Computed values

compound & functional & remark & result \\
\hline
In0.0625Al0.8125Ga0.125As/MgS on Ge(110) & HSE06 + SOC & - & valence-band edge of the first layer above that of the second layer 2.421 eV; calculated band gap of the first layer 1.895 eV; calculated band gap of the second layer 4.534 eV \\
Sn$_{0.125}$Ge$_{0.875}$/GaSb$_{0.375}$P$_{0.625}$ interface grown on Ge(110) & HSE06 + SOC & - & valence-band edge of the first layer above that of the second layer 0.583 eV; calculated band gap of the first layer 0.266 eV \\
LaScO3/LaAl0.5In0.5O3 on LaAl0.5In0.5O3(001) & a dielectric-dependent hybrid + SOC & - & valence-band edge of the first layer above that of the second layer 0.090 eV; calculated band gap of the first layer 6.209 eV; calculated band gap of the second layer 6.271 eV \\
SrHfO$_3$/KNbO$_3$ interface grown on Sr$_{0.5}$Pb$_{0.5}$HfO$_3$(001) & a dielectric-dependent hybrid + SOC & - & valence-band edge of the first layer above that of the second layer -0.755 eV; calculated band gap of the first layer 6.438 eV; calculated band gap of the second layer 2.697 eV \\
PbHfO$_3$/CaTi$_{0.25}$Hf$_{0.75}$O$_3$ interface grown on NdScO$_3$(001) & a dielectric-dependent hybrid + SOC & - & valence-band edge of the first layer above that of the second layer 0.969 eV; calculated band gap of the first layer 3.099 eV; calculated band gap of the second layer 4.964 eV \\
KNbO$_3$/KNb$_{0.25}$Ta$_{0.75}$O$_3$ interface grown on La$_{0.5}$Bi$_{0.5}$Sc$_{0.75}$In$_{0.25}$O$_3$(001) & a dielectric-dependent hybrid + SOC & - & valence-band edge of the first layer above that of the second layer 0.138 eV; calculated band gap of the first layer 2.777 eV; calculated band gap of the second layer 3.308 eV \\
Ga$_{0.625}$Al$_{0.375}$N/Ga$_{0.9375}$Al$_{0.0625}$N interface grown on AlN(0001) & HSE06 + SOC & this method failed a lab check: barrier for holes & valence-band edge of the first layer above that of the second layer -0.307 eV \\
LaLuO$_3$/Ba$_{0.5}$Sr$_{0.5}$Zr$_{0.75}$Sn$_{0.25}$O$_3$ interface grown on Ba$_{0.5}$Sr$_{0.5}$Zr$_{0.75}$Sn$_{0.25}$O$_3$(001) & a dielectric-dependent hybrid + SOC & - & valence-band edge of the first layer above that of the second layer 0.836 eV; calculated band gap of the first layer 6.606 eV; calculated band gap of the second layer 5.932 eV \\
NaNbO$_3$/La$_{0.5}$Bi$_{0.5}$Al$_{0.5}$Lu$_{0.5}$O$_3$ interface grown on NaNbO$_3$(001) & a dielectric-dependent hybrid + SOC & - & valence-band edge of the first layer above that of the second layer -0.890 eV; calculated band gap of the first layer 3.531 eV; calculated band gap of the second layer 3.629 eV \\
Ge/Al$_{0.5}$Ga$_{0.5}$As$_{0.9375}$P$_{0.0625}$ interface grown on GaAs(110) & HSE06 + SOC & - & valence-band edge of the first layer above that of the second layer 0.961 eV; calculated band gap of the first layer 0.711 eV; calculated band gap of the second layer 1.960 eV \\
NaSb0.75Ta0.25O3/AgNbO3 interface grown on NaSb0.75Ta0.25O3(001) & a dielectric-dependent hybrid + SOC & - & valence-band edge of the first layer above that of the second layer -1.798 eV; calculated band gap of the first layer 4.698 eV; calculated band gap of the second layer 2.009 eV \\
AgNbO3/AgTaO3 on SrTiO3(001) & a dielectric-dependent hybrid + SOC & - & valence-band edge of the first layer above that of the second layer 0.315 eV; calculated band gap of the first layer 2.178 eV; calculated band gap of the second layer 3.285 eV \\